DFT results

We ran transition-state theory on PBE0-D3(BJ) on the gas-phase reaction Ga(tBu)3 + HF → Ga(tBu)2F + isobutane (remark: not checked against measurements; the barrier from the reactants' complex may be much higher) and found that its log10 of the rate per molecule in s⁻¹ under 100 Pa of the co-reactant (200 °C) is 2.0, its log10 of the rate per molecule in s⁻¹ under 100 Pa of the co-reactant (300 °C) is 2.1 and its log10 of the rate per molecule in s⁻¹ under 100 Pa of the co-reactant (400 °C) is 2.3.
We ran HSE06 (partly with r2SCAN force constants) + T-matrix and Boltzmann transport on a vacancy on B's site in cubic BAs (F-43m) (charge -3, no free-carrier scattering, 1e20 defects/cm³) (remark: the same calculation in r2SCAN missed its lab check on dopants that give free carriers; from a small supercell, whose images affect the defect strongly; a lower structure may have been missed; this charge state may not be the stable one) and found that its mean phonon-defect scattering rate (1.5 THz) is 0.66 ns⁻¹, its mean phonon-defect scattering rate (2 THz) is 2.3 ns⁻¹, its mean phonon-defect scattering rate (3 THz) is 17 ns⁻¹, its mean phonon-defect scattering rate (4 THz) is 120 ns⁻¹, its mean phonon-defect scattering rate (6 THz) is 94 ns⁻¹ and its mean phonon-defect scattering rate (8 THz) is 76 ns⁻¹.